Calculated properties

When gaseous In(C5Me5) (name: (pentamethylcyclopentadienyl)indium) is calculated with G0W0@ωB97X-D3(BJ)//ωB97X-D3(BJ) (remark: not checked against measurements), the BE of occupied level 20 (levels counted from the highest, degeneracies grouped) is 26.6 eV.
We ran G0W0@ωB97X-D3(BJ)//ωB97X-D3(BJ) on gaseous Sn(MeCp)2 (name: bis(methylcyclopentadienyl)tin) (remark: not checked against measurements) and found that its BE of occupied level 20 (levels counted from the highest, degeneracies grouped) is 26.4 eV.
We ran G0W0@ωB97X-D3(BJ)//ωB97X-D3(BJ) on gaseous ZnCl(OCH2CF3) (name: chloro(2,2,2-trifluoroethoxo)zinc) (remark: not checked against measurements) and found that its BE of occupied level 20 (levels counted from the highest, degeneracies grouped) is 38.7 eV and its BE of occupied level 21 (levels counted from the highest, degeneracies grouped) is 41.4 eV.